Calculated properties

MACE-MPA-0 (machine-learned potential) run on Co₂CuNi (Cm) (remark: without LO-TO splitting) finished: highest-frequency Γ mode without LO–TO splitting = 263 cm^-1